Calculated properties

WSi2 (I4/mmm), Ge migration by the vacancy mechanism, on Si's site, paired with a vacancy of Si / PBEsol on r²SCAN geometries (remark: the same calculation in r2SCAN missed its lab check; may not be converged with the cell's size) / diffusion activation energy at constant vacancy concentration 0.62 eV
AlH2Cl on Al-terminated Ni2Al3(10-11) / RPBE//rev-vdW-DF2 (remark: the same calculation in rev-vdW-DF2 missed its lab check) / binding energy to the surface (negative if bound) -1.81 eV / energy of formation from Al(s), HCl(g) and H2(g) -2.01 eV